Fe$_2$TiSc (P4/mmm); r2SCAN meta-GGA; C$_{abs}$/V of a small sphere in water (400–700 nm): 15 μm²/μm³; C$_{abs}$/V of a small sphere in water (700–1350 nm): 6.8 μm²/μm³
Bi$_4$NiLa$_2$ (P$\bar{4}$m2); r²SCAN+rVV10; shear modulus G: 31.4 GPa; Young's modulus (Y): 80.7 GPa; Poisson ratio: 0.29; density ρ: 9.52 g/cm^3; bulk modulus B: 61.4 GPa; elastic anisotropy index Aᵁ: 0.50